First-principles data

* a-InGaZnO4 (low density, 5.24 g/cc), Zn atom (bonded to 4 O; 3.69 Å from the defect) at interstitial H (charge -1; as H on metal; nearest metals In at 1.8 Å, In at 2.9 Å, Zn at 3.3 Å, In at 3.4 Å and Zn at 3.5 Å): LAK on r²SCAN geometries (remark: such values missed their lab check; a learned potential made the glass; usually not the lowest form at this charge) ⁶⁷Zn NQCC (C_Q) 20.5 MHz